DFT results

(505̄1) twin boundary in WC-type TaN by RPBE (remark: not checked against measurements; a lower structure may exist) => grain boundary energy 2.279 J/m²